Calculations on an O atom (bonded to 1 Ga and 3 Zn; to 1 In, 1 Ga and 3 Zn without the defect; 3.18 Å from the defect) at an O vacancy (charge 0; the missing O was bonded to 1 Ga and 3 Zn; nearest metals Zn at 1.7 Å, Zn at 1.8 Å, Ga at 1.8 Å, Zn at 2.6 Å and In at 3.4 Å) in InGaZnO$_{4}$ in the amorphous state with r2SCAN (remark: such values missed their lab check; a learned potential made the glass; the sign means little, as η is near 1) yield an electric quadrupole coupling constant C_Q of the O-17 nucleus of -2.36 MHz and a quadrupole asymmetry parameter η of 0.91.